DFT results

formula & case & theory & remark & log10 of the rate constant of the reaction from the adsorbed state in s⁻¹ (250 °C) \\
\hline
clean W(110) surface & reaction Hf(NMe2)4 → Hf(NMe2)3* + NMe2* (Hf(NMe2)4 = tetrakis(dimethylamido)hafnium) at a full inhibitor layer of trimethoxy(phenyl)silane (bound by SiPh(OMe)3 → SiC9H13O3* + ½ H2; 1.3 per nm²), 1.48 nm² slab cell, gas phase at 10 Pa & transition-state theory on rev-vdW-DF2//r2SCAN+rVV10 & not checked against measurements; with estimated vibrations & -2.8 \\
amorphous Si3N4 with 4.3 NH2 and 4.3 NH per nm² & reaction N-H* + Ge2H6 → N-GeH2(GeH3)* + H2, 1.16 nm² cell, gas at 10 Pa & transition-state theory on rev-vdW-DF2//r2SCAN+rVV10 & this method missed its lab check on sticking probabilities; its edge-sharing tetrahedra may be unusually reactive; one patch of a glass that a learned potential made; the slab has a lower form; with estimated vibrations & -3.5 \\